Calculated properties

| compound | space group | case | functional | remark | upper limit of the stable charge-state range [e] |
|---|---|---|---|---|---|
| CaF2 | Fm-3m | interstitial Pt | HSE06 | a lower state may be missing; the guest may have taken a host atom's site; a further charge may be stable; the carriers may be the host's own; a charge may not be stable; this method missed its lab check | 4 |
| bixbyite In2O3 | Ia-3 | As on O's site | r2SCAN with HSE06 band edges | the carriers may be the host's own; a charge may not be stable; a further charge may be stable; this method missed its lab check | 7 |